Calculated properties

Compound; Space group; Case; Theory; Remark; Result
NbAs2; C2/m; (100) surface, 16.4 Å film; LDA; -; electron work function 4.93 eV
GaInSe2; P3m1; Se-site P (P_Se) (site 3 of 4), P doping level: 25%; PBE+D3(BJ); -; "length of lattice vector a 3.908 angstrom; unit cell dimension c 15.53 angstrom; ⟨dNN⟩ (dopant site, 3-fold coordination) 2.336 angstrom; relative change in volume per atom -4.100 %"
MoTiN2; P-6; -; r2SCAN; -; "length of lattice vector a 5.077 angstrom; unit cell dimension c 5.664 angstrom"
CrMoSr2O6; P4/mmm; -; LDA; not the ground state; V/N 11.4 A^3/atom